Simulation summary

According to B2GP-PLYP-D3(BJ)//ωB97X-D3(BJ), gaseous OsH⁻ (triplet, anion of: osmium monohydride) (remark: the singlet is spin-contaminated, so the true gap is probably about twice this; a ground state's spin is unsure; spin-contaminated) has a singlet–triplet electronic energy gap (E_S − E_T) of 0.28 eV. At the r²SCAN-D4//ωB97X-D3(BJ) level, gaseous CuF(dmap)⁺ (triplet, cation of: (1-dimethylamino-2-propoxo)fluorocopper) (remark: the singlet is spin-contaminated, so the true gap is probably about twice this; a ground state's spin is unsure; the ion is at best metastable) shows a singlet–triplet electronic energy gap (E_S − E_T) of 0.10 eV. At the B2GP-PLYP-D3(BJ)//ωB97X-D3(BJ) level, gaseous MoO(OEt)⁺ (triplet, cation of: ethoxooxomolybdenum) (remark: the singlet is spin-contaminated, so the true gap is probably about twice this) shows a singlet–triplet electronic energy gap (E_S − E_T) of 0.27 eV. According to PBE0-D3(BJ)//ωB97X-D3(BJ), gaseous RhF3 (name: rhodium trifluoride) (remark: the singlet is spin-contaminated, so the true gap is probably about twice this) has a singlet–triplet electronic energy gap (E_S − E_T) of 0.36 eV. According to r²SCAN-D4//ωB97X-D3(BJ), gaseous MoMeF2⁺ (triplet, cation of: difluoro(methyl)molybdenum) (remark: the singlet is spin-contaminated, so the true gap is probably about twice this) has a singlet–triplet electronic energy gap (E_S − E_T) of 0.30 eV. At the ωB97M-V//ωB97X-D3(BJ) level, gaseous NiCp⁻ (triplet, anion of: (cyclopentadienyl)nickel) (remark: the singlet is spin-contaminated, so the true gap is probably about twice this; a ground state's spin is unsure) shows a singlet–triplet electronic energy gap (E_S − E_T) of 0.06 eV. At the ωB97M-V//ωB97X-D3(BJ) level, gaseous TeI⁺ (triplet, cation of: tellurium monoiodide) (remark: the singlet is spin-contaminated, so the true gap is probably about twice this) shows a singlet–triplet electronic energy gap (E_S − E_T) of 0.25 eV. At the PBE0-D3(BJ)//ωB97X-D3(BJ) level, gaseous MoBr(CO)3⁺ (triplet, cation of: bromotricarbonylmolybdenum) (remark: the singlet is spin-contaminated, so the true gap is probably about twice this) shows a singlet–triplet electronic energy gap (E_S − E_T) of 0.21 eV. At the B2GP-PLYP-D3(BJ)//ωB97X-D3(BJ) level, gaseous NiMe⁻ (triplet, anion of: methylnickel) (remark: the singlet is spin-contaminated, so the true gap is probably about twice this; a ground state's spin is unsure) shows a singlet–triplet electronic energy gap (E_S − E_T) of -0.56 eV. At the B2GP-PLYP-D3(BJ)//ωB97X-D3(BJ) level, gaseous IrOBr4⁻ (triplet, anion of: tetrabromooxoiridium) (remark: the singlet is spin-contaminated, so the true gap is probably about twice this) shows a singlet–triplet electronic energy gap (E_S − E_T) of 0.23 eV. At the ωB97M-V//ωB97X-D3(BJ) level, gaseous IrCp(thf) (name: (cyclopentadienyl)(tetrahydrofuran)iridium) (remark: a ground state's spin is unsure) shows a singlet–triplet electronic energy gap (E_S − E_T) of 0.27 eV. According to B2GP-PLYP-D3(BJ)//ωB97X-D3(BJ), gaseous CrO2(OH)⁻ (triplet, anion of: hydroxodioxochromium) (remark: the singlet is spin-contaminated, so the true gap may differ much) has a singlet–triplet electronic energy gap (E_S − E_T) of 0.26 eV. According to r²SCAN-D4//ωB97X-D3(BJ), gaseous RhMeF⁻ (triplet, anion of: fluoro(methyl)rhodium) (remark: the singlet is spin-contaminated, so the true gap is probably about twice this) has a singlet–triplet electronic energy gap (E_S − E_T) of 0.49 eV. At the PBE0-D3(BJ)//ωB97X-D3(BJ) level, gaseous Ru(Me-amd)2 (name: bis(N,N'-dimethylacetamidinato)ruthenium) (remark: the singlet is spin-contaminated, so the true gap is probably about twice this) shows a singlet–triplet electronic energy gap (E_S − E_T) of 0.30 eV. According to r²SCAN-D4//ωB97X-D3(BJ), gaseous MoOBr⁻ (triplet, anion of: bromooxomolybdenum) (remark: the singlet is spin-contaminated, so the true gap is probably about twice this; a ground state's spin is unsure) has a singlet–triplet electronic energy gap (E_S − E_T) of 0.16 eV. At the PBE0-D3(BJ)//ωB97X-D3(BJ) level, gaseous MoCl3(OtBu) (name: (tert-butoxo)trichloromolybdenum) (remark: the singlet is spin-contaminated, so the true gap is probably about twice this) shows a singlet–triplet electronic energy gap (E_S − E_T) of 0.35 eV.